{"formula": "wurtzite aluminum nitride", "case": "complex formed by a substitutional Mg impurity at the Al site and a substitutional B impurity at the Al site, charge 0, spin 1/2, about Cs symmetry, nucleus: Al with 4 N at 1.87 to 1.90 Å, 1.9 Å from the atom with the most spin", "xc": "HSE06", "remark": "the isotropic part lacks core polarization", "isotropic ²⁷Al HFCC [MHz]": -25.2, "axial part b of the aluminum-27 hyperfine interaction (A∥ = A_iso + 2b) [MHz]": 1.41}